Simulation summary

IrSr3O6 (space group No. 14) by r2SCAN -> hole mass (along b) 2.7 m_e, hole mass (along a) 4.6 m_e, hole mass (normal to the ab plane) 12 m_e
Ba4Pd3NbO12 (space group R-3m) by r2SCAN -> resistivity times mean free path along worst axis 186 ×10⁻¹⁶ Ω m², spin polarisation of current 100 %
Al5Ni2Zr (space group No. 139) by r2SCAN -> bulk modulus 131 GPa
LaPtGa5 (space group P4/mmm) by r2SCAN -> volume 20 Å³ per atom
PtPd2Mg3 (space group No. 164) by r2SCAN -> plasma frequency 6.06 eV, rms Fermi velocity 7.87 ×10⁵ m/s, resistivity times mean free path 11.4 ×10⁻¹⁶ Ω m², lowest plasma frequency 6.00 eV, highest plasma frequency 6.09 eV, resistivity times mean free path along best axis 11.2 ×10⁻¹⁶ Ω m²
YAtBr2 (space group C2/m) by r2SCAN+rVV10 -> energy of formation -1.9 eV per atom
ordered Ba0.5Sr0.5ZnIn (space group No. 164) by r2SCAN -> plasma frequency 3.22 eV, rms Fermi velocity 5.70 ×10⁵ m/s, resistivity times mean free path 29.1 ×10⁻¹⁶ Ω m², lowest plasma frequency 3.12 eV, highest plasma frequency 3.26 eV, resistivity times mean free path along best axis 28.8 ×10⁻¹⁶ Ω m²
CrSbP2O8 (space group No. 11) by r2SCAN+U -> mean electron mass 7.30 electron masses
Y6Au5 (space group Immm) by r2SCAN -> unscreened plasma energy of free electrons 3.19 eV, least unscreened plasma energy over polarisations 2.50 eV, lowest plasmon 12.07 eV, plasmonic quality −ε1/ε2 at 633 nm 0.72, sunlight absorbed by an opaque piece 38 %, daylight through a 10 nm film 50 %
Al7S10 (space group R32) by r2SCAN -> shear modulus 21.5 GPa, Young's modulus 50.4 GPa, Poisson ratio 0.17, density 2.19 g/cm³, hydrostatic bulk modulus 25.2 GPa, universal anisotropy index 0.18
ZrCaAs2 (space group No. 166) by r2SCAN -> elastic constant (C11) 145 GPa, elastic constant (C12) 37.7 GPa, elastic constant (C13) 49.3 GPa, elastic constant (C33) 130 GPa, elastic constant (C44) 62.8 GPa, elastic constant (C14) 19.7 GPa
ZnCa3Sr4 (space group No. 123) by r2SCAN -> states at the Fermi level per eV per atom of its element (Sr 4d) 1.09, states at the Fermi level per eV per atom of its element (Ca 3d) 0.74, states at the Fermi level per eV per atom of its element (Zn 3d) 0.007